{"formula": "neutral complex [VF₂(OH)(H₂O)₃] in water", "case": "octahedral, S = 1", "xc": "B3LYP-D4/C-PCM with 12 explicit outer waters", "mean bond length from V to F [Å]": 1.930, "mean bond length from V to hydroxide [Å]": 1.891, "mean bond length from V to water [Å]": 2.123, "number of hydrogen bonds donated to the outer waters": 7, "number of hydrogen bonds accepted from the outer waters": 8}